| Compound | Method | Minimum adsorbate–surface C–Rh distance [Å] | Minimum adsorbate–surface O–Rh distance [Å] | Longest C-C bond length in the adsorbate [Å] | Adsorbate C–O bond length [Å] |
|---|---|---|---|---|---|
| CH2CHCHCHO adsorbate on Rh(111) | rev-vdW-DF2 | 2.15 | 2.06 | 1.46 | 1.31 |